Crystal, Symmetry, Method, Result
tetragonal SnIn2Te4, I-4, r²SCAN+rVV10 shifted to the HSE06 gap, refractive index perpendicular to the c axis at 589 nm 3.37; nc(589 nm) 3.10
La2FeCrO6, P21/c, r²SCAN+U shifted to the HSE06 gap, refractive index at 589 nm normal to the ab plane 2.30; index of refraction along b at a wavelength of 589 nm 2.30; a-axis refractive index at 589 nm 2.32
mullite-type Mn2YO5, -, r²SCAN+U shifted to the HSE06 gap, a-axis refractive index at 589 nm 2.24; index of refraction along b at a wavelength of 589 nm 2.38; nc(589 nm) 2.42
K2Sn2Ge2O7, P-3m1, r²SCAN shifted to the HSE06 gap, refractive index perpendicular to the c axis at 589 nm 2.02; nc(589 nm) 1.87